Zr$_2$Co on top of 3C-SiC(100); r²SCAN with HSE06 band edges (remark: this method failed its lab check); electron barrier height: 0.47 eV; hole barrier height: 1.76 eV
cubic cobalt disilicide (110) on a cubic lanthanum aluminate (110) substrate; r²SCAN+rVV10; shortest distance across the interface: 1.72 Å; dipole-induced potential shift at the interface: 1.70 eV
β-Al$_{0.25}$In$_{0.25}$Ga$_{1.5}$O$_3$/β-Al$_{0.75}$In$_{0.5}$Ga$_{0.75}$O$_3$ heterojunction on β-Ga$_2$O$_3$(−201); a dielectric-dependent hybrid with spin–orbit coupling (remark: this method failed a lab check: barrier for holes); band offset VBM(β-Al$_{0.25}$In$_{0.25}$Ga$_{1.5}$O$_3$) − VBM(β-Al$_{0.75}$In$_{0.5}$Ga$_{0.75}$O$_3$): -0.164 eV
zirconium diselenide/tin disulfide vdW heterojunction; r²SCAN+rVV10 with HSE06 band edges (remark: this method failed a lab check: barrier for holes); band offset VBM(SnS$_2$) − VBM(ZrSe$_2$): -1.379 eV
I4/mmm TiH2(101) on I4/mmm Sr3Ti2O7(001); r²SCAN+rVV10 with HSE06 band edges (remark: this method failed a lab check: a barrier's change between two metals on one substrate); electron barrier height: 0.05 eV; hole barrier height: 3.40 eV
tetragonal copper indium sulfide (110)/zinc-blende beryllium telluride (110) heterojunction; r²SCAN+rVV10 with HSE06 band edges; band offset VBM(CuInS$_2$) − VBM(BeTe): -0.42 eV
zirconium dodecaboride on top of SiGe(110); r2SCAN; energy per unit interface area: 1.49 J/m^2
strontium stannate/Ba$_{0.5}$Pb$_{0.5}$SnO$_3$ heterojunction on PrScO$_3$(001); a dielectric-dependent hybrid with spin–orbit coupling (remark: this method failed a lab check: barrier for electrons); band offset CBM(Ba$_{0.5}$Pb$_{0.5}$SnO$_3$) − CBM(SrSnO$_3$): -0.533 eV
hexagonal hafnium(10-11) on a rhombohedral barium titanate (11-20) substrate; r²SCAN+rVV10 (remark: this method failed a lab check: work of separation); interface separation energy: 2.67 J/m^2
rhombohedral indium monoselenide (0001)/rhombohedral La$_4$Ti$_3$O$_{12}$(01-12) heterojunction; r²SCAN+rVV10 with HSE06 band edges; band offset VBM(InSe) − VBM(La$_4$Ti$_3$O$_{12}$): 0.03 eV; band offset CBM(InSe) − CBM(La$_4$Ti$_3$O$_{12}$): -3.34 eV
a-Sn$_{0.8}$Zr$_{0.2}$O$_2$/4H-SiC stack; r²SCAN with hybrid band edges (remark: a learned potential made the glass; this method failed a lab check: barrier for electrons); band offset CBM(Sn$_{0.8}$Zr$_{0.2}$O$_2$) − CBM(4H-SiC): -1.672 eV
hexagonal nickel antimonide (10-10) on an orthorhombic NdRhO$_3$(100) substrate; r²SCAN+rVV10 with HSE06 band edges (remark: this method failed a lab check: a barrier's change between two metals on one substrate; 4f levels left out); electron barrier height: 1.25 eV; hole barrier height: 1.01 eV
crystalline ScTiN$_2$/a-ZrO$_2$ gate stack, with 2 O/nm² at the interface; r²SCAN with HSE06 band edges (remark: a learned potential made the glass; doubtful); hole barrier height: 3.836 eV
Zr$_5$Te$_4$ on top of β-Ga$_2$O$_3$(001); r2SCAN; energy per unit interface area: -2.48 J/m^2
iron(110)/yttrium fluoride (010) interface; r²SCAN+rVV10; interfacial distance: 2.19 Å
L12 NbIr$_3$(110) on a rhombohedral lanthanum aluminate (10-14) substrate; r²SCAN+rVV10 with HSE06 band edges (remark: this method failed a lab check: a barrier's change between two metals on one substrate); electron barrier height: 1.66 eV; hole barrier height: 3.58 eV
tetragonal Zr$_2$Ni(110) on a hexagonal technetium(10-10) substrate; r²SCAN+rVV10; interface separation energy: 5.07 J/m^2; shortest distance across the interface: 2.70 Å; contact potential difference Φ(Zr$_2$Ni) − Φ(Tc): -1.08 eV
tetragonal lead titanate (100) on a tetragonal barium tungstate (001) substrate; r²SCAN+rVV10; interface separation energy: 1.16 J/m^2; shortest distance across the interface: 2.17 Å; dipole-induced potential shift at the interface: 0.57 eV
pyrite cobalt disulfide (100) on a tetragonal MgAs$_4$(101) substrate; r²SCAN+rVV10; shortest distance across the interface: 2.39 Å; dipole-induced potential shift at the interface: 0.02 eV
δ-Ni$_2$Si(100) on a tetragonal Ca$_2$ZnN$_2$(001) substrate; r²SCAN+rVV10 with HSE06 band edges (remark: this method failed a lab check: a barrier's change between two metals on one substrate); electron barrier height: 0.36 eV; hole barrier height: 1.24 eV
bismuth oxybromide/Sb$_2$Te$_2$Se vdW heterojunction; HSE06 with r²SCAN's spin-orbit shift; calculated band gap E$_g$ of Sb$_2$Te$_2$Se: 0.762 eV; calculated band gap E$_g$ of BiOBr: 3.083 eV
cubic cadmium fluoride (111) on an orthorhombic yttrium fluoride (101) substrate; r²SCAN+rVV10; interface separation energy: 1.01 J/m^2; shortest distance across the interface: 2.19 Å; dipole-induced potential shift at the interface: -0.28 eV
Mg_Ge or Mg_Si at the Si$_{0.75}$Ge$_{0.25}$/Si(001) interface, impurity sheet density 0.84×10¹⁴ cm⁻²; r2SCAN (remark: the alloy is an ordered stand-in); segregation energy from bulk Si: -0.26 eV; segregation energy from bulk Si$_{0.75}$Ge$_{0.25}$: 0.06 eV
platinum(001)/diplatinum silicide (100) interface; r²SCAN+rVV10; work of interfacial separation per unit area: 3.85 J/m^2; min(W$_{sep}$, 2γ_metal): 3.85 J/m^2; contact angle: 57 degrees; interfacial distance: 1.95 Å